DFT results

Boltzmann equation in r²SCAN+rVV10 gives Cs$_2$CdSiO$_4$ in Pca2$_1$ (temperature: 300) a mean fractional phonon linewidth ⟨Γ/ω⟩ at T = 300 K from vdW-corrected r²SCAN of 36.3 %. HSEsol gives Rb$_4$LiSn$_8$TeBr$_3$Cl$_{16}$ in P1 a volume of 30.5 A^3/atom. DFT (r2SCAN) predicts that Zr$_3$Zn$_4$Al$_5$ intermetallic in Pmmm has a volume of 16.6 A^3/atom. DFT (r2SCAN) predicts that zinc tungsten oxide (ZnWO$_4$) in P2/c has a ρ$_{calc}$ of 7.91 g/cc and an E$_{coh}$ per atom of 5.61 eV atom⁻¹. Experimentally, it has a density of 7.8 g/cm³ (experimental density). r²SCAN+rVV10 predicts that bismuth indium telluride (BiIn$_3$Te$_4$) in I4/mmm has a ρ$_{calc}$ of 7.13 g/cc, a formation energy with respect to competing phases of 65 meV/atom, an E$_{coh}$ per atom of 2.88 eV atom⁻¹ and a DOS(E$_F$) of 0.59 per eV per atom. r²SCAN+rVV10 predicts that the (001) surface of HgZn2Be7Te10 in P-4m2 (remark: may be polar) has a surface energy per unit area of 1.06 J/m2. DFT (r2SCAN) gives the (001) surface of indium oxide (In$_{16}$O$_{17}$) in I$\bar{4}$m2 (remark: may be polar) a surface energy per unit area of 1.23 J/m2. r²SCAN+rVV10 gives Rb$_8$Ge$_4$Sb$_4$O$_3$S$_{13}$I$_4$ in P1 a G-modulus of 6 GPa and a modulus of elasticity in tension of 17 GPa.